Calculated properties

Crystal; Space group; Theory; Remark; Result
NiAgSn2; P-3m1; r²SCAN+rVV10; -; volume 20 Å³/atom
LaNi4O(AsO3)(AsO4)2 (001) surface; P1; r2SCAN; perhaps lowered by a distortion; surface energy 0.8 J/m2
PdCd8In15Ge8As32; I-4; r²SCAN+rVV10; -; energy of formation -0.2 eV/atom
CuTiO3; P2_1/c; r2SCAN; with most of the surface rearranged; "elongation of the equilibrium shape 1.15; flatness of the equilibrium shape 1.146; share of the equilibrium shape on its main form of face 37 %; mean surface energy of the equilibrium shape 0.87 J/m²; formation energy of a 5 nm particle -2.134 eV per atom"